Compound & Space group & System & Method & Remark & Result \\
\hline
RbLi2(BH4)3 & P6222 & electrons & r²SCAN+SOC & - & thermoelectric power at 600 K and a carrier density of 1e+18 cm⁻³ -496 μV K⁻¹; thermoelectric power at 600 K and a carrier density of 1e+19 cm⁻³ -300 μV K⁻¹; thermoelectric power at 600 K and a carrier density of 1e+20 cm⁻³ -120 μV K⁻¹; thermoelectric power at 600 K and a carrier density of 1e+21 cm⁻³ -27 μV K⁻¹ \\
SrY2S4 & Pnma, No. 62 & hole carriers & r²SCAN+SOC & - & thermoelectric power at 600 K and a carrier density of 1e+18 cm⁻³ 614 μV K⁻¹; thermoelectric power at 600 K and a carrier density of 1e+19 cm⁻³ 417 μV K⁻¹; thermoelectric power at 600 K and a carrier density of 1e+20 cm⁻³ 227 μV K⁻¹; thermoelectric power at 600 K and a carrier density of 1e+21 cm⁻³ 89 μV K⁻¹ \\
AgScP2Se6 & P-31c, No. 163 & n-type carriers & r²SCAN+SOC & - & thermoelectric power at 600 K and a carrier density of 1e+18 cm⁻³ -756 μV K⁻¹; thermoelectric power at 600 K and a carrier density of 1e+19 cm⁻³ -558 μV K⁻¹; thermoelectric power at 600 K and a carrier density of 1e+20 cm⁻³ -358 μV K⁻¹; thermoelectric power at 600 K and a carrier density of 1e+21 cm⁻³ -155 μV K⁻¹ \\
PtP2S6 & C2 & holes & r²SCAN+SOC & The undoped crystal's own electrons and holes change the coefficient by 10 μV/K or more up to 10¹⁸ per cm³ at 900 K, and the second set's often at heavier doping and lower temperature too. Those values hang on the gap, and on giving electrons and holes the same relaxation time. r2SCAN usually makes a gap too narrow. HSE06 gives these bands a gap of 1.85 eV & thermoelectric power at 600 K and a carrier density of 1e+18 cm⁻³ 709 μV K⁻¹; thermoelectric power at 600 K and a carrier density of 1e+19 cm⁻³ 511 μV K⁻¹; thermoelectric power at 600 K and a carrier density of 1e+20 cm⁻³ 319 μV K⁻¹; thermoelectric power at 600 K and a carrier density of 1e+21 cm⁻³ 156 μV K⁻¹ \\
Sr5Ta4O15 & P-3m1, No. 164 & hole carriers & r²SCAN+SOC & - & thermoelectric power at 600 K and a carrier density of 1e+18 cm⁻³ 685 μV K⁻¹; thermoelectric power at 600 K and a carrier density of 1e+19 cm⁻³ 488 μV K⁻¹; thermoelectric power at 600 K and a carrier density of 1e+20 cm⁻³ 294 μV K⁻¹; thermoelectric power at 600 K and a carrier density of 1e+21 cm⁻³ 142 μV K⁻¹ \\
LiDyO2 & Pnma, No. 62 & n-type carriers & HSE06 & - & thermoelectric power at 600 K and a carrier density of 1e+18 cm⁻³ -631 μV K⁻¹; thermoelectric power at 600 K and a carrier density of 1e+19 cm⁻³ -434 μV K⁻¹; thermoelectric power at 600 K and a carrier density of 1e+20 cm⁻³ -245 μV K⁻¹; thermoelectric power at 600 K and a carrier density of 1e+21 cm⁻³ -94 μV K⁻¹ \\
scandium oxyorthosilicate (Sc2SiO5) & I41/amd, No. 141 & n-type carriers & HSE06+SOC & - & thermoelectric power at 600 K and a carrier density of 1e+18 cm⁻³ -548 μV K⁻¹; thermoelectric power at 600 K and a carrier density of 1e+19 cm⁻³ -351 μV K⁻¹; thermoelectric power at 600 K and a carrier density of 1e+20 cm⁻³ -167 μV K⁻¹; thermoelectric power at 600 K and a carrier density of 1e+21 cm⁻³ -48 μV K⁻¹ \\
vacancy-ordered double perovskite rubidium hexabromopalladate & Fm-3m, No. 225 & hole carriers & r²SCAN+SOC & The undoped crystal's own electrons and holes change the coefficient by 10 μV/K or more up to 10¹⁹ per cm³ at 600 K and up to 10²⁰ at 900 K, and the second set's often at heavier doping and lower temperature too. Those values, of which some even have their sign reversed, hang on the gap, and on giving electrons and holes the same relaxation time. r2SCAN usually makes a gap too narrow. HSE06 gives these bands a gap of 1.22 eV & thermoelectric power at 600 K and a carrier density of 1e+18 cm⁻³ -18 μV K⁻¹; thermoelectric power at 600 K and a carrier density of 1e+19 cm⁻³ 499 μV K⁻¹; thermoelectric power at 600 K and a carrier density of 1e+20 cm⁻³ 343 μV K⁻¹; thermoelectric power at 600 K and a carrier density of 1e+21 cm⁻³ 156 μV K⁻¹ \\
SrAlSi5O2N7 & P1, No. 1 & n-type carriers & r²SCAN+SOC & - & thermoelectric power at 600 K and a carrier density of 1e+18 cm⁻³ -486 μV K⁻¹; thermoelectric power at 600 K and a carrier density of 1e+19 cm⁻³ -291 μV K⁻¹; thermoelectric power at 600 K and a carrier density of 1e+20 cm⁻³ -119 μV K⁻¹ \\
19H-silicon carbide & P3m1, No. 156 & hole carriers & HSE06+SOC & - & thermoelectric power at 600 K and a carrier density of 1e+20 cm⁻³ 304 μV K⁻¹; thermoelectric power at 600 K and a carrier density of 1e+21 cm⁻³ 122 μV K⁻¹ \\
HgCd3Te4 & P-43m & holes & r²SCAN+SOC & The undoped crystal's own electrons and holes change the coefficient by 10 μV/K or more up to 10¹⁸ per cm³ at 600 K and up to 10¹⁹ at 900 K, and the second set's often at heavier doping and lower temperature too. Those values, of which some even have their sign reversed, hang on the gap, and on giving electrons and holes the same relaxation time. r2SCAN usually makes a gap too narrow. HSE06 gives these bands a gap of 0.82 eV & thermoelectric power at 600 K and a carrier density of 1e+18 cm⁻³ 513 μV K⁻¹; thermoelectric power at 600 K and a carrier density of 1e+19 cm⁻³ 356 μV K⁻¹; thermoelectric power at 600 K and a carrier density of 1e+20 cm⁻³ 173 μV K⁻¹; thermoelectric power at 600 K and a carrier density of 1e+21 cm⁻³ 61 μV K⁻¹ \\
Cd2SnGeP4 & I-4 & electrons & r²SCAN+SOC & - & thermoelectric power at 600 K and a carrier density of 1e+18 cm⁻³ -286 μV K⁻¹; thermoelectric power at 600 K and a carrier density of 1e+19 cm⁻³ -122 μV K⁻¹; thermoelectric power at 600 K and a carrier density of 1e+20 cm⁻³ -88 μV K⁻¹ \\